compound	system	theory	remark	segregation energy from a substitutional site in bulk CoSi2 (negative if bound) (most stable site) [eV]
Cl replacing Si at the coincidence-lattice interface between Si-terminated CoSi2(111) and Ta-terminated TaN(0001) in the WC structure	one solute atom per 0.86 nm², matched at 7:12 surface cells, rotated by 10.9°, TaN strained by -2.2% and -2.2%	r2SCAN meta-GGA	not checked against measurements; an idealized interface, with no sites tried inside the TaN	-1.12